First-principles data

| formula | case | functional | remark | result |
|---|---|---|---|---|
| amorphous BLaO<sub>3</sub> on a GaSb substrate | - | r2SCAN | a learned potential made the glass; this method failed its lab check | insulator density 4.724 g/cm3; ε<sub>inf</sub> (insulator) 3.303 |
| P-6m2 InSe(0001)/Fdd2 Au<sub>2</sub>O<sub>3</sub>(010) | - | r2SCAN+rVV10 with HSE06 band edges | - | valence-band edge of the film above that of the substrate 0.34 eV; conduction-band edge of the film above that of the substrate -1.06 eV |
| Se in place of Si at the interface of WSi2(110) on Si(111) | 1.95×10¹⁴ per cm² | HSE06 | a lone dopant may differ; an idealized interface; the same calculation in r2SCAN failed its lab check | electron barrier height 0.38 eV; Φ<sub>Bp</sub> 0.78 eV |
| NiAl on top of AlN(0001) | - | r2SCAN | - | interface energy E<sub>int</sub> 2.23 J/m2 |
| P4/mbm Mo<sub>3</sub>B<sub>2</sub>(100) with a C2/m Nb<sub>2</sub>Se(001) overlayer | - | r2SCAN+rVV10 | - | work of interfacial separation 2.39 J/m2; minimum interfacial distance 2.33 angstrom; contact potential -0.93 eV |
| P2<sub>1</sub>3 RuSi(100) with an I4/mmm VNi<sub>3</sub>(001) overlayer | - | r2SCAN+rVV10 | this method failed a lab check: work of separation | work of interfacial separation 4.78 J/m2 |
| Pm-3m Na<sub>3</sub>OCl(100) covered by Pbcn Mo<sub>2</sub>C(010) | - | r2SCAN+rVV10 with HSE06 band edges | this method failed a lab check: a barrier's change between two metals on one substrate | Schottky barrier height for electrons 0.25 eV; Schottky barrier height for holes 3.41 eV |
| BaZr<sub>x</sub>Ti<sub>1−x</sub>O<sub>3</sub> (x = 0.5)/KNbO<sub>3</sub> heterojunction, pseudomorphic on BaZr<sub>0.5</sub>Ti<sub>0.5</sub>O<sub>3</sub>(001) | - | a dielectric-dependent hybrid+SOC | this method failed a lab check: barrier for electrons | conduction-band edge of the second layer above that of the first layer -1.053 eV |
| I-42d SiO<sub>2</sub>(110) with a Pm-3m VRh<sub>3</sub>(110) overlayer | - | r2SCAN+rVV10 | - | minimum interfacial distance 1.79 angstrom |
| P2/c YTaO<sub>4</sub>(001) with a P-3m1 Sc<sub>2</sub>C(10-10) overlayer | - | r2SCAN+rVV10 | - | minimum interfacial distance 2.04 angstrom; interface dipole barrier -0.83 eV |
| Fm-3m ZrO<sub>2</sub>(111) covered by Pm-3m RuAl(111) | - | r2SCAN+rVV10 with HSE06 band edges | this method failed a lab check: a barrier's change between two metals on one substrate | Schottky barrier height for electrons 1.60 eV; Schottky barrier height for holes 3.40 eV |
| Ta<sub>2</sub>B on top of 6H-SiC(000-1) | - | r2SCAN | - | interface energy E<sub>int</sub> 2.53 J/m2 |
| C2/m As<sub>2</sub>Te<sub>3</sub>(100)/R-3c GaF<sub>3</sub>(0001) | - | r2SCAN+rVV10 with HSE06 band edges | - | valence-band edge of the film above that of the substrate 6.11 eV; conduction-band edge of the film above that of the substrate -0.99 eV |
| Zn on top of InP(110) | - | r2SCAN with HSE06 band edges | this method failed a lab check: a barrier's change between two contacts on one III–V crystal; this method failed a lab check: a barrier's change between two nitrides or other such compounds on Si or Ge | Schottky barrier height for electrons 0.33 eV; Schottky barrier height for holes 1.01 eV |
| Sn(100)/MoN(10−10) | - | r2SCAN+rVV10 | - | work of separation (WoS) 1.14 J/m2; min(W<sub>sep</sub>, 2γ_metal) 1.14 J/m2; equilibrium wetting angle θ<sub>eq</sub> 22 degrees; interlayer distance at the interface 2.12 angstrom |
| Pt<sub>3</sub>Sn(111)/WO<sub>3</sub>(001) | - | r2SCAN+rVV10 | - | interlayer distance at the interface 2.06 angstrom |